## PbPtBr6 (I-4)
r²SCAN+rVV10 results
average volume per atom: 30 Å³ per atom